Calculated properties

According to rev-vdW-DF2, Al(hfac)(CH3) adsorbed on Cu(111) (hfac: hexafluoroacetylacetonate) has a shortest Al–Cu bond length between adsorbate and surface of 2.59 angstrom, an aluminum–carbon bond length in the adsorbate of 1.96 angstrom, a longest Al-O bond length in the adsorbate of 1.88 angstrom, an oxygen–carbon bond length in the adsorbate of 1.28 angstrom, a longest C–C bond in the adsorbed species of 1.54 angstrom and a longest C-F bond length in the adsorbate of 1.36 angstrom.